Simulation summary

compound & space group & theory & remark & result \\
\hline
Sr2Te3 (strontium telluride) & P-1 & HISS & without LO-TO splitting & highest zone-center phonon 130 cm-1 \\
Sr-Pt-Au-In compound Sr2PtAuIn12 & I4/mmm & PET-OMAD-S (machine-learned potential) & - & volume 25.9 Å³/atom \\